* TiN(111), with a full layer of O in the places of the next N, surface O atom (bonded to 3 Ti; level with the surface's top heavy atom; one of 12 alike): r²SCAN+rVV10 (remark: an idealized termination) bonded O–Ti distance 1.96 Å